Simulation summary

Al<sub>2</sub>Y (I4/mmm) / LDA / average DOS within approximately ±0.2 eV of the Fermi level: 0.730 states/eV per atom
Rh3Cd2Sb (P-3m1), on the lattice of Rh3Zn2Sb / r²SCAN / average DOS within approximately ±0.2 eV of the Fermi level: 0.546 states/eV per atom
Li<sub>2</sub>Cu (I4/mmm) / r²SCAN+D3(BJ) / average DOS within approximately ±0.2 eV of the Fermi level: 0.345 states/eV per atom / ⟨v<sub>F</sub>⟩: 7.462 10⁵ m/s
orthorhombic CrB, +0.75% shear, axes [001] and [010] / r²SCAN-L / average DOS within approximately ±0.2 eV of the Fermi level: 0.670 states/eV per atom / ⟨v<sub>F</sub>⟩: 3.303 10⁵ m/s / strain energy per atom: 0.320 meV/atom / σ<sub>shear</sub>: 1.661 GPa
Nb2C (P-3m1) / LDA / average DOS within approximately ±0.2 eV of the Fermi level: 0.489 states/eV per atom / ⟨v<sub>F</sub>⟩: 2.894 10⁵ m/s
MnCo<sub>2</sub>Pd (P4mm), external pressure of 6 GPa / PBEsol+SOC / average DOS within approximately ±0.2 eV of the Fermi level: 0.757 states/eV per atom / largest local magnetic moment (spin contribution): 3.445 μ_B / highest atom-resolved orbital moment m<sub>L</sub> in absolute value: 0.083 μ_B
YRu2B2 (I4/mmm) / MS1 / average DOS within approximately ±0.2 eV of the Fermi level: 0.421 states/eV per atom
BaSrCu<sub>3</sub>O<sub>5</sub> (Amm2), (001)-plane biaxial strain: -2% / MS1 / average DOS within approximately ±0.2 eV of the Fermi level: 0.309 states/eV per atom
Ag<sub>2</sub>CuAl (P4mm) / LDA (VWN) / average DOS within approximately ±0.2 eV of the Fermi level: 0.258 states/eV per atom / ⟨v<sub>F</sub>⟩: 10.75 10⁵ m/s
InB<sub>4</sub>As<sub>2</sub>P<sub>3</sub> (R3m) / r²SCAN+SOC / average DOS within approximately ±0.2 eV of the Fermi level: 0.170 states/eV per atom
Mo<sub>4</sub>CoSi (I422) / r²SCAN / average DOS within approximately ±0.2 eV of the Fermi level: 0.943 states/eV per atom / free-carrier plasma energy averaged over all directions: 3.028 eV / basal-plane Drude plasma energy ħω_p: 3.072 eV / unscreened plasma frequency along c: 2.938 eV / directionally averaged resistivity–mean free path product: 14.08 10⁻¹⁶ Ω m² / basal-plane resistivity scaling figure of merit (ρ<sub>0λ</sub>): 14.18 10⁻¹⁶ Ω m²
In<sub>3</sub>AlP<sub>2</sub>N<sub>2</sub> (Cmm2) / HSE06 / average DOS within approximately ±0.2 eV of the Fermi level: 0.043 states/eV per atom
Fe<sub>4</sub>Co<sub>5</sub> (I4/mmm) / HISS (remark: doubtful: the cell isn't fully relaxed) / average DOS within approximately ±0.2 eV of the Fermi level: 0.292 states/eV per atom / spin polarisation in the vicinity of the Fermi level: -25.70 % / largest local magnetic moment (spin contribution): 3.305 μ_B
Heusler NbRu<sub>2</sub>Al, -0.8% axial strain in the [001] direction / GGA-PBEsol / average DOS within approximately ±0.2 eV of the Fermi level: 0.083 states/eV per atom / strain energy per atom: 0.992 meV/atom / uniaxial stress (tension positive): -2.779 GPa
TiHfCN (P4mm) / SOGGA / average DOS within approximately ±0.2 eV of the Fermi level: 0.248 states/eV per atom
Ta3Te (Pm-3n) / r²SCAN+SOC / average DOS within approximately ±0.2 eV of the Fermi level: 0.507 states/eV per atom
IrAg<sub>5</sub> (Cmmm) / r²SCAN / average DOS within approximately ±0.2 eV of the Fermi level: 0.435 states/eV per atom
YNi<sub>4</sub>Si (Cmmm) / r²SCAN / average DOS within approximately ±0.2 eV of the Fermi level: 0.586 states/eV per atom / free-carrier plasma energy averaged over all directions: 4.420 eV / directionally averaged resistivity–mean free path product: 11.18 10⁻¹⁶ Ω m²
Ag<sub>5</sub>Sn<sub>2</sub> (P4/mmm) / r²SCAN / average DOS within approximately ±0.2 eV of the Fermi level: 0.315 states/eV per atom
Pb<sub>2</sub>NbO<sub>4</sub> (I4/mmm) / SCAN+rVV10 / average DOS within approximately ±0.2 eV of the Fermi level: 0.383 states/eV per atom
AgNi<sub>7</sub> (P4/mmm) / rVV10+SOC / average DOS within approximately ±0.2 eV of the Fermi level: 1.478 states/eV per atom / largest local magnetic moment (spin contribution): 0.634 μ_B / highest atom-resolved orbital moment m<sub>L</sub> in absolute value: 0.050 μ_B
body-centered cubic Au / WC / average DOS within approximately ±0.2 eV of the Fermi level: 0.287 states/eV per atom / ⟨v<sub>F</sub>⟩: 13.79 10⁵ m/s
ScPt<sub>2</sub>Ag (I4/mmm), keeping the ScPt<sub>2</sub>Zn lattice / r²SCAN / average DOS within approximately ±0.2 eV of the Fermi level: 0.290 states/eV per atom / ⟨v<sub>F</sub>⟩: 6.791 10⁵ m/s / free-carrier plasma energy averaged over all directions: 5.058 eV / basal-plane Drude plasma energy ħω_p: 4.764 eV / unscreened plasma frequency along c: 5.600 eV / directionally averaged resistivity–mean free path product: 14.64 10⁻¹⁶ Ω m²
AuNiSb2 (P-3m1) / vdW-DF3-opt2 / average DOS within approximately ±0.2 eV of the Fermi level: 0.428 states/eV per atom / ⟨v<sub>F</sub>⟩: 6.924 10⁵ m/s